DFT results

Calculations on GeN2Zn (R-3m) with PET-OMAD-S+D3(BJ) (machine-learned potential) yield a G_VRH of 117.2 GPa, a polycrystalline Young's modulus (Hill) of 298.3 GPa, a c11 of 477.8 GPa, a c12 of 124.9 GPa, a c13 of 78.77 GPa and a c33 of 446.7 GPa.
With PET-MAD-S 1.6 (machine-learned potential), we obtain for AgCaSi3 (I4mm) a G_VRH of 20.83 GPa, a polycrystalline Young's modulus (Hill) of 57.42 GPa, a c11 of 94.27 GPa, a c12 of 75.95 GPa, a c13 of 60.20 GPa and a c33 of 131.2 GPa.
Calculations on AsCeNi (P6_3/mmc) with SevenNet-0 (machine-learned potential) yield a G_VRH of 26.81 GPa, a polycrystalline Young's modulus (Hill) of 74.06 GPa, a c11 of 158.4 GPa, a c12 of 121.7 GPa, a c13 of 73.31 GPa and a c33 of 117.0 GPa.
With PET-OMAD-S (machine-learned potential), we obtain for inverse perovskite CInSc3 a G_VRH of 80.35 GPa, a polycrystalline Young's modulus (Hill) of 189.9 GPa, a c11 of 212.2 GPa, a c12 of 43.02 GPa, a c44 of 77.66 GPa and a maximum zone-centre vibrational frequency of the computational cell of 528.5 cm^-1.
With GGA-PBEsol, we obtain for ordered LiGa0.5Al0.5SeS (C2) a G_VRH of 19.26 GPa, a polycrystalline Young's modulus (Hill) of 50.72 GPa, a Voigt-Reuss-Hill Poisson ratio ν_VRH of 0.317, a longitudinal wave speed cL in a polycrystal of 4.666 km/s and a transverse sound velocity vt of the polycrystalline aggregate of 2.416 km/s.
Calculations on ordered CsBeBr1.5Cl1.5 (P1) with PET-OMat-S (machine-learned potential) yield a G_VRH of 3.27 GPa, a polycrystalline Young's modulus (Hill) of 8.56 GPa, a maximum zone-centre vibrational frequency of the computational cell of 602.3 cm^-1, a ΔE_mix vs. C2/m CsBeCl3 and C2/m CsBeBr3 of -3.799 meV per atom, a Voigt-Reuss-Hill Poisson ratio ν_VRH of 0.311 and a longitudinal wave speed cL in a polycrystal of 1.974 km/s.
Calculations on Cu6TeSe6 (R-3m) with SevenNet-l3i5 (machine-learned potential) yield a G_VRH of 18.80 GPa, a polycrystalline Young's modulus (Hill) of 48.59 GPa, a c11 of 64.69 GPa, a c12 of 23.21 GPa, a c13 of 28.99 GPa and a c33 of 59.18 GPa.
Calculations on H6PdPt (R-3) with PET-MAD-S 1.6 (machine-learned potential) yield a G_VRH of 15.07 GPa, a polycrystalline Young's modulus (Hill) of 40.65 GPa, a c11 of 63.07 GPa, a c12 of 28.62 GPa, a c13 of 36.16 GPa and a c33 of 83.44 GPa.
Calculations on S3Sc2 (Immm) with r²SCAN yield a G_VRH of 41.10 GPa, a polycrystalline Young's modulus (Hill) of 101.7 GPa, a Voigt-Reuss-Hill Poisson ratio ν_VRH of 0.237, a longitudinal wave speed cL in a polycrystal of 6.460 km/s and a transverse sound velocity vt of the polycrystalline aggregate of 3.792 km/s.
Calculations on BaSe2Te (P4mm) with WC yield a G_VRH of 21.23 GPa, a polycrystalline Young's modulus (Hill) of 54.53 GPa, a c11 of 117.7 GPa, a c12 of 32.28 GPa, a c13 of 12.24 GPa and a c33 of 58.60 GPa.
Calculations on zinc-blende BeS (F-43m) with r²SCAN yield a G_VRH of 69.09 GPa, a polycrystalline Young's modulus (Hill) of 167.6 GPa, a c11 of 163.5 GPa, a c12 of 64.28 GPa and a c44 of 86.24 GPa.
With PET-OMat-S (machine-learned potential), we obtain for ordered LiIn0.75Ga0.25 (P4/mmm) (remark: doubtful: it relaxed to a cell whose proportions differ from the given one's by over 8%) a G_VRH of 18.41 GPa, a polycrystalline Young's modulus (Hill) of 46.16 GPa, a c11 of 40.60 GPa, a c12 of 26.67 GPa, a c13 of 26.04 GPa and a c33 of 42.07 GPa.
With GGA-PBEsol, we obtain for In5NSb4 (I-4) a G_VRH of 22.42 GPa, a polycrystalline Young's modulus (Hill) of 58.88 GPa, a c11 of 77.00 GPa, a c12 of 36.56 GPa, a c13 of 43.26 GPa and a c33 of 72.99 GPa.
Calculations on Na2CaMgAs2 (P-4m2) with GGA-PBEsol yield a G_VRH of 12.94 GPa, a polycrystalline Young's modulus (Hill) of 33.82 GPa, a c11 of 58.18 GPa, a c12 of 7.27 GPa and a c13 of 18.99 GPa.
Calculations on ordered Hf0.5Zr1.5ZnN (Cm) with PET-OMat-S (machine-learned potential) yield a G_VRH of 73.87 GPa, a polycrystalline Young's modulus (Hill) of 184.4 GPa, a maximum zone-centre vibrational frequency of the computational cell of 514.6 cm^-1, a ΔE_mix vs. R-3m Hf2ZnN and R-3m Zr2ZnN of -0.673 meV per atom, a Voigt-Reuss-Hill Poisson ratio ν_VRH of 0.248 and a longitudinal wave speed cL in a polycrystal of 5.291 km/s.
With PET-OMat-S (machine-learned potential), we obtain for ordered ScTe1.75Se0.25 (Cm) a G_VRH of 23.49 GPa, a polycrystalline Young's modulus (Hill) of 60.75 GPa, a maximum zone-centre vibrational frequency of the computational cell of 229.5 cm^-1, a ΔE_mix vs. Immm ScTe2 and Immm ScSe2 of 8.569 meV per atom, a Voigt-Reuss-Hill Poisson ratio ν_VRH of 0.293 and a longitudinal wave speed cL in a polycrystal of 3.662 km/s.